Computed values

formula & case & functional & remark & result \\
\hline
V_O–NH complex near the a-SiO$_{2}$/a-InGaZnO$_{4}$ interface (model 2) & d$_{int}$ = 1.7 Å (in a-SiO$_{2}$, from interface #1) & DFT-HSE06 & one site in one model & net spin moment (charge state 0) 0.00 μB \\
C vacancy with 3 N in place of 3 Si beside it near the interface of SiO2 on the polar faces of 4H-SiC & depth 3.8 Å in the 4H-SiC, SiO$_{2}$ on Si-face (0001), interface 1 & DFT-HSE06 & one site in one model & net spin moment (charge state +4) 1 μB; largest Hirshfeld spin of one atom, on C (charge state +4) 0.46 μB \\